Simulation summary

PBE0-D3(BJ)//ωB97X-D3(BJ) gives the gas-phase ion-pair formation e⁻ + SnF2Cl → SnFCl⁺ + F⁻ + e⁻ (remark: not checked against measurements) a thermodynamic threshold (T = 0 K) of 9.82 eV.
r²SCAN-D4//ωB97X-D3(BJ) predicts that the gas-phase dissociative ionization e⁻ + MoCpH(CO)3 → MoH(CO)3 + Cp⁺ + 2 e⁻ (remark: not checked against measurements) has a thermodynamic threshold (T = 0 K) of 12.96 eV.
CCSD(T)//ωB97X-D3(BJ) predicts that the CoCl$_{2}$⁺ + NH$_{2}$ + 2e⁻ channel in electron ionization of gas-phase CoCl$_{2}$(NH$_{2}$) (remark: not checked against measurements) has a thermodynamic threshold (T = 0 K) of 12.04 eV.
ωB97M-V//ωB97X-D3(BJ) predicts that the gas-phase dissociative ionization e⁻ + GeMe2(OH)2 → GeMe(OH)2⁺ + CH3 + 2 e⁻ (remark: not checked against measurements) has a thermodynamic threshold (T = 0 K) of 10.33 eV.